AgSe6Br2 [#2], (100) slab by r²SCAN -> surface energy 0.1 J/m²
orthorhombic PdGe by r²SCAN, with independent particles -> film's extinction coefficient k at 248 nm 2.38, film's refractive index n at 248 nm 1.97